Computed values

formula & symmetry & theory & effective mass of electrons at an angle of 5° to the crystallographic a axis [m0] & electron effective mass m$_e$* at 4° from c [m0] & m$_e$* at 5° from the (010) plane normal [m0] \\
\hline
LiMn$_2$TiO$_6$ & No. 1 & r2SCAN+U & 0.84 & 1.2 & 12 \\